According to DFT (PBE), Pr4NiIn (F-43m) (remark: 4f levels left out) has a calculated E$_g$ sampled on the k-grid (possibly larger than the full-zone gap, set to 0 when less than 0.1 eV) of 0.00 eV.